GGA-PBEsol predicts that Zn2PbK2S4 [#12] has a formation energy from the elements of -0.9 eV per atom.

TM gives NaMgAsO4 [I-4] (remark: doubtful) a reciprocal of the direction-averaged inverse hole effective mass of 5.306 mₑ.